Calculated properties

Na3CmO4 in #69 / HSE / computed bandgap energy: 0.2 eV
CsBaVSe4 (cesium barium vanadium selenide) in #11 / r²SCAN+rVV10 / computed bandgap energy: 1.3 eV
SrCdGeSe4 in Ama2 / HSE / computed bandgap energy: 2.3 eV [observed: band gap = 1.9 eV (orthorhombic)]
LaPrCr2O8 in I-4m2 / HSE (remark: 4f levels left out) / computed bandgap energy: 2.2 eV
heterosite iron phosphate / HSE / computed bandgap energy: 3.9 eV
Mg14CrZn in Amm2 / r²SCAN / computed bandgap energy: 0.0 eV
CuZnAl2 in R-3m / r²SCAN / computed bandgap energy: 0.0 eV
HgB2C8N8 in #164 / r²SCAN+rVV10 / computed bandgap energy: 5.0 eV